Computed values

- Bi2 Ge1 Ti6 [P-62m]: r2SCAN colour parameter L* 73, CIELAB a* (+ red, − green) 5, CIELAB b* 1, CIELAB chroma C* 5
- C10H18MgN12O6 [P-1]: r2SCAN+rVV10 elastic constant C11 64.1 GPa, elastic constant C12 17.3 GPa, elastic constant C13 40.2 GPa, elastic constant C22 17.5 GPa, elastic constant C23 21.7 GPa, elastic constant C33 50.8 GPa